{"compound": "ZnIn2Te4", "space_group": "I-4, #82", "method": "PET-OMAD-S (machine-learned potential)", "volume [Å³ per atom]": 32.7}
{"compound": "Ga2Al4P2Sb3As", "space_group": "P1", "method": "DFT-HSE06", "calculated band gap [eV]": 1.58}
{"compound": "WTiO4", "space_group": "Imm2, #44", "system": "(100) face, 4.0 Å thin film", "method": "DFT-r2SCAN", "calculated band gap [eV]": 0.73}
{"compound": "SnGeO4", "space_group": "I-4m2, #119", "system": "(100) face, 3.9 Å thin film", "method": "DFT-PBE", "surface energy [J/m²]": 0.62}
{"compound": "Mg3ZnO4", "space_group": "R-3m, #166", "method": "vdW-DF", "calculated band gap [eV]": 3.47}
{"compound": "InGaN2", "space_group": "R-3m, #166", "method": "MACE-MPA-0 (machine-learned potential)", "formation energy [eV per atom]": 0.15}
{"compound": "Ta3Mo3Al2C4", "space_group": "P3m1, #156", "system": "Nb_Mo (site 3 of 3), 16.7% Nb-doped", "method": "SCAN", "density of states within about 0.4 eV of the Fermi level [states/eV per atom]": 0.381}
{"compound": "Gd2O3", "space_group": "R-3c, #167", "system": "(0001) face, 5.0 Å thin film", "method": "DFT-PBEsol", "surface energy [J/m²]": 1.26}